Simulation summary

Calculations on the YIrBi (10-10) surface (space group P-62m, hexagonal) (19.7 Å film) with vdW-DF-cx yield a work function of 2.84 eV.

Calculations on a (11-20) film of SrMgZn2Ge2 (about 9 Å thick (on the ordered crystal's own axes), with Ag for the outermost Zn) with HSE06 (remark: doubtful: this k-mesh is coarse for a metal) yield a work function of 3.82 eV.

Calculations on the (001) surface of ScTi5Co6 (space group Immm) (12.6 Å film) with PBEsol yield a work function of 4.27 eV.

Calculations on the Rh3In4 (0001) surface (space group R-3m, rhombohedral) (21.7 Å film) with vdW-DF-cx yield a work function of 4.44 eV.

Calculations on the PuRh3 (111) surface (space group Pm-3m, cubic) (6.8 Å film) with HISS (remark: doubtful: the cells may be in different spin or electronic states, so their differences needn't come from the stated change) yield a work function of 3.75 eV.

Calculations on a (11-20)-oriented slab of HfN (about 8 Å thick, with Zr for the outermost Hf) with HSE12 yield a work function of 3.35 eV.

Calculations on the Zr2GaC (11-20) surface (space group R-3m, rhombohedral) (6.6 Å film) with LDA yield a work function of 3.33 eV.

With TASK, we obtain for a (100)-oriented slab of ScZrIn (about 8 Å thick, with Tl for the outermost In) a work function of 2.46 eV.

Calculations on a nanosheet of PtTeSe4 (space group C2/m, monoclinic) (3 layers) with LDA (remark: doubtful) yield a work function of 5.29 eV.

With HSE06, we obtain for a (100)-oriented slab of ZrPd2Cu (about 8 Å thick ({110} on the underlying tetragonal axes), with Ag for the outermost Cu) a work function of 4.10 eV.

Calculations on the (101) surface of RhPd4Zn5 (space group P4/mmm) (8.9 Å film) with HISS yield a work function of 4.22 eV.

Calculations on the MnCu3Al6 (11-20) surface (space group P3m1, trigonal) (8.2 Å film) with HSE12s yield a work function of 4.40 eV.

With r²SCAN+SOC, we obtain for the Nb4V2Mo3 (10-10) surface (space group P-3m1, trigonal) (7.8 Å film) a work function of 3.83 eV.

Calculations on the WNi3Zn2 (101) surface (space group P4/mmm, tetragonal) (7.7 Å film) with HSE06 yield a work function of 4.39 eV.

Calculations on the (10-11) surface of Ca4Ag2Ga (space group R-3m) (8.8 Å film) with r²SCAN+rVV10 yield a work function of 2.78 eV.

With vdW-DF3-opt1, we obtain for the (010) surface of La2RhSn4 (space group Amm2) (11.5 Å film) a work function of 3.87 eV.

Calculations on the LaPtAlSi2 (100) surface (space group I4mm, tetragonal) (8.7 Å film) with r2SCAN yield a work function of 4.05 eV.

With r²SCAN+D3(BJ), we obtain for the Ga3AlBAs5 (100) surface (space group Imm2, orthorhombic) (5.8 Å film) a work function of 5.11 eV.

With r²SCAN+SOC, we obtain for the VPt4 (100) surface (space group I4/m, tetragonal) (9.2 Å film) a work function of 5.15 eV.

With HSE06, we obtain for the (10-10) surface of Nb2FeGa3 (space group P63/mmc) (4.4 Å film) a work function of 4.01 eV.

With LDA, we obtain for a (0001)-oriented slab of NiSe (about 8 Å thick, with Te for the outermost Se) a work function of 4.30 eV.

With HSE06, we obtain for the Ti2CuH2 (100) surface (space group I4/mmm, tetragonal) (9.3 Å film) a work function of 3.78 eV.

With r2SCAN, we obtain for the Sr2PtSn6 (0001) surface (space group P-3m1, trigonal) (18.0 Å film) (remark: doubtful: the cells may differ in a second way, such as a distortion that only some of them made, so their differences needn't come from the stated change) a work function of 4.51 eV.

With HSEsol, we obtain for the SrIn5 (10-10) surface (space group P6/mmm, hexagonal) (9.0 Å film) a work function of 3.87 eV.